Calculated properties

When a barium monovacancy (V_Ba) in Ba2SiSe4 in #11 (2e (0.3, 0.25, 0.58)) is calculated with r²SCAN+rVV10 with HSE06 band edges, the unpaired electrons (charge +1) is 1, the unpaired electrons (charge 0) is 0.00, the unpaired electrons (charge -1) is 1 and the unpaired electrons (charge -2) is 0.00.

We ran r²SCAN with HSE06 band edges on manganese incorporated on the scandium sublattice (Mn_Sc) in Sc6WO12 in #148 (remark: further charges may be stable) and found that its unpaired electrons (charge +2) is 2, its unpaired electrons (charge +1) is 3, its unpaired electrons (charge 0) is 4 and its unpaired electrons (charge -1) is 5.